Computed values

1. TaN [P-6m2], Rh migration by the vacancy mechanism, on N's site, paired with a vacancy of N: PBEsol on r2SCAN geometries (remark: not checked against measurements; activation energies built on it missed their lab check) activation energy for migration within the (001) plane 3.82 eV, upper bound on the barrier to 3D long-range migration, E_m 4.63 eV, highest saddle-point energy for solute jumps, relative to the most stable solute–vacancy pair 3.82 eV
2. diffusion of the interstitial F in bulk MnP-type NiSi: RPBE (remark: not checked against measurements; a path might leave an antisite behind; some host atoms leave their sites in the lowest form) activation energy for migration 0.60 eV
3. Au [Fm3̄m], diffusion of Au-site Ga via Au vacancies, path: the lowest for long-range travel: RPBE migration energy barrier 0.31 eV
4. Ta₂N [P3̄1m], Sc diffusion by exchange with a vacancy, substitutional on the Ta site, paired with V_Ta: optB86b-vdW on r2SCAN geometries (remark: not checked against measurements; activation energies built on it missed their lab check) activation energy for migration within the (001) plane 3.63 eV, upper bound on the barrier to 3D long-range migration, E_m 4.27 eV, highest saddle-point energy for solute jumps, relative to the most stable solute–vacancy pair 2.60 eV
5. diffusion of the pair of substitutional S and a vacancy on Al sites along the Σ5 (310)[001] symmetric tilt grain boundary in θ-CuAl2: r2SCAN meta-GGA (remark: not checked against measurements) migration energy barrier in the [001] direction 1.51 eV
6. cubic Sc₂O₃, interstitial H (Hᵢ) diffusion, path: the lowest for long-range travel, charge -1: HSE06 hybrid DFT (remark: not checked against measurements) migration energy barrier 1.54 eV
7. diffusion of the pair of substitutional Mo and a vacancy on Ti sites along the (131) twin boundary in C54 TiSi2, lattice parameters labelled so that a < b < c: DFT (PBEsol) (remark: not checked against measurements; a path might leave an antisite behind; a lower path may exist) migration energy barrier in the [101̄] direction 4.64 eV
8. Ta [P4₂/mnm], interstitial Mn (Mnᵢ) diffusion: r2SCAN meta-GGA (remark: not checked against measurements; activation energies built on it missed their lab check) diffusion barrier along [001] 1.40 eV, 3D migration barrier 1.46 eV
9. V₂AlC [P6₃/mmc], interstitial Ag (Agᵢ) diffusion: PBEsol on r2SCAN geometries (remark: not checked against measurements) activation energy for migration within the (001) plane 0.31 eV, upper bound on the barrier to 3D long-range migration, E_m 7.76 eV, transition-state solution energy of Ag, highest saddle, vs. elemental bulk Ag 4.03 eV
10. W₂C [P3̄1m], interstitial Cd (Cdᵢ) diffusion: RPBE on r2SCAN geometries (remark: not checked against measurements) activation energy for migration within the (001) plane 1.17 eV, 3D migration barrier 2.88 eV, transition-state solution energy of Cd, highest saddle, vs. elemental bulk Cd 8.51 eV
11. Ru₂Al₃ [I4/mmm], Os diffusion by exchange with a vacancy, substitutional on the Ru site, paired with V_Ru: optB86b-vdW on r2SCAN geometries (remark: not checked against measurements; an upper bound; activation energies built on it missed their lab check) activation energy for migration within the (001) plane 2.96 eV, upper bound on the barrier to 3D long-range migration, E_m 6.93 eV, highest saddle-point energy for solute jumps, relative to the most stable solute–vacancy pair 2.87 eV
12. interstitial-mechanism diffusion of F along the Σ3 (112)/[11̄0] symmetric tilt grain boundary of NiAl (CsCl type): r2SCAN meta-GGA (remark: not checked against measurements) migration energy barrier in the [11̄0] direction 0.80 eV, migration energy barrier in the [111̄] direction 0.97 eV, excess migration barrier over bulk for the easiest direction 0.46 eV, migration barrier in the easiest direction minus the bulk's, plus the segregation energy -0.40 eV
13. TaB₂ [P6/mmm], Si diffusion by exchange with a vacancy, substitutional on the Ta site, paired with V_Ta: RPBE on r2SCAN geometries (remark: not checked against measurements; an upper bound; activation energies built on it missed their lab check) activation energy for migration within the (001) plane 4.28 eV, upper bound on the barrier to 3D long-range migration, E_m 6.65 eV, highest saddle-point energy for solute jumps, relative to the most stable solute–vacancy pair 0.88 eV
14. RhAl [Pm3̄m], Os diffusion by exchange with a vacancy, starting from an Os_Al–V_Al pair, whose minimum-energy arrangement puts Os on the Rh sublattice: optB86b-vdW on r2SCAN geometries (remark: not checked against measurements; an upper bound; activation energies built on it missed their lab check) 3D migration barrier 2.45 eV, highest saddle-point energy for solute jumps, relative to the most stable solute–vacancy pair 2.09 eV
15. cubic ZrN, diffusion of Zr-site Pt via Zr vacancies, path: the lowest for long-range travel: RPBE (remark: not checked against measurements) migration energy barrier 3.01 eV, migration volume (positive if pressure raises the barrier) 4.1 Å^3, minimum ∂E_m/∂ε_biax over orientations, (001) plane, tensile strain positive -131 meV/%, maximum ∂E_m/∂ε_biax over orientations, (001) plane, tensile strain positive -72 meV/%, minimum strain derivative of the migration barrier over orientations, uniaxial stress along [100] (tensile strain positive) -57 meV/%, maximum strain derivative of the migration barrier over orientations, uniaxial stress along [100] (tensile strain positive) -8 meV/%
16. diffusion of the pair of substitutional Al and a vacancy on Si sites along the Σ5 (310)[001] symmetric tilt grain boundary in fluorite CoSi2: r2SCAN meta-GGA (remark: not checked against measurements; a lower path may exist) migration energy barrier in the [001] direction 2.30 eV, migration energy barrier in the [13̄0] direction 2.41 eV, excess migration barrier over bulk for the easiest direction 0.28 eV, migration barrier in the easiest direction minus the bulk's, plus the segregation energy -1.77 eV
17. IrSi [Pnma], Co migration by the vacancy mechanism, on Si's site, paired with a vacancy of Si, axes b < a < c: optB86b-vdW on r2SCAN geometries (remark: not checked against measurements; an upper bound; activation energies built on it missed their lab check) diffusion barrier along [010] 0.65 eV, upper bound on the barrier to 3D long-range migration, E_m 1.60 eV, highest saddle-point energy for solute jumps, relative to the most stable solute–vacancy pair 0.39 eV
18. MoP [P6̄m2], Ta diffusion by exchange with a vacancy, substitutional on the Mo site, paired with V_Mo: PBEsol on r2SCAN geometries (remark: not checked against measurements; a structure wasn't relaxed in its final electronic state; activation energies built on it missed their lab check) activation energy for migration within the (001) plane 4.25 eV, upper bound on the barrier to 3D long-range migration, E_m 6.02 eV, highest saddle-point energy for solute jumps, relative to the most stable solute–vacancy pair 4.22 eV
19. NbC [Fm3̄m], Sn diffusion by exchange with a vacancy, substitutional on the Nb site, paired with V_Nb: optB86b-vdW on r2SCAN geometries (remark: not checked against measurements; an upper bound; activation energies built on it missed their lab check) 3D migration barrier 4.85 eV, highest saddle-point energy for solute jumps, relative to the most stable solute–vacancy pair 1.77 eV
20. TaC [Fm3̄m], interstitial Fe (Feᵢ) diffusion: r2SCAN meta-GGA (remark: not checked against measurements) 3D migration barrier 2.06 eV, transition-state solution energy of Fe, highest saddle, vs. elemental bulk Fe 7.75 eV
21. hexagonal La₂O₃ [P3̄m1], interstitial Pt (Ptᵢ) diffusion, path: the lowest for long-range travel within one plane, charge 0: r2SCAN meta-GGA (remark: not checked against measurements) migration energy barrier 1.05 eV
22. diffusion of the interstitial H along the coincidence interface of Al3Sc(111) with Ti(0001), 1:4 coincidence cell, rotation angle 0°, Ti strained by -1.6% and -1.6%: RPBE (remark: the same calculation in r2SCAN missed its lab check; an idealized interface) migration energy barrier in the [101̄] direction 0.81 eV, migration energy barrier in the [1̄21̄] direction 0.81 eV, excess migration barrier over bulk for the easiest direction 0.67 eV, migration barrier in the easiest direction minus the bulk's, plus the segregation energy -0.67 eV
23. RuSi [Pm3̄m], Ge diffusion by exchange with a vacancy, substitutional on the Si site, paired with V_Si: r2SCAN meta-GGA (remark: not checked against measurements; activation energies built on it missed their lab check) 3D migration barrier 1.91 eV, highest saddle-point energy for solute jumps, relative to the most stable solute–vacancy pair 1.84 eV
24. PtAl₂ [Fm3̄m], Os diffusion by exchange with a vacancy, substitutional on the Al site, paired with V_Al: optB86b-vdW on r2SCAN geometries (remark: not checked against measurements; activation energies built on it missed their lab check) 3D migration barrier 2.41 eV, highest saddle-point energy for solute jumps, relative to the most stable solute–vacancy pair 2.41 eV